{"formula": "amorphous Hf57Si24Mg19 oxide", "xc": "r²SCAN+rVV10", "remark": "a learned potential made the glass", "electronic dielectric constant εel": 3.62, "static dielectric constant": 14.5}
{"formula": "C₅₈H₄₂ glass (ρ = 1.944 g/cm³)", "xc": "r²SCAN+rVV10", "remark": "a learned potential made the glass; the glass is under strong stress", "κ_min (Cahill-Pohl, 300 K) [W/mK]": 1.9, "Cahill-Pohl lower limit to the thermal conductivity at high T [W/mK]": 3.3, "compressional wave velocity [km s⁻¹]": 10.0, "transverse sound velocity vt [km s⁻¹]": 5.25}
{"formula": "(HfO₂)₀.₅₆₅(ZrO₂)₀.₃₀₅(Al₂O₃)₀.₀₇₃(Nb₂O₅)₀.₀₅₆ glass", "xc": "r²SCAN with HSE06's shift", "remark": "a learned potential made the glass", "calculated band gap energy by the Tauc method [eV]": 4.637, "refractive index at a wavelength of 633 nm": 2.089}
{"formula": "(ZnO)₀.₆₅₆(SnO₂)₀.₃₁₈(Ga₂O₃)₀.₀₂₆ glass", "xc": "r²SCAN+rVV10", "remark": "a learned potential made the glass; this method failed its lab check; its conductivities tend to be low", "Allen–Feldman thermal conductivity κAF at T = 100 K [W/mK]": 0.471, "Allen–Feldman thermal conductivity κAF at T = 150 K [W/mK]": 0.615, "Allen–Feldman thermal conductivity κAF at T = 200 K [W/mK]": 0.712, "Allen–Feldman thermal conductivity κAF at T = 250 K [W/mK]": 0.779, "Allen–Feldman thermal conductivity κAF at T = 400 K [W/mK]": 0.880, "Allen–Feldman thermal conductivity κAF at T = 500 K [W/mK]": 0.910}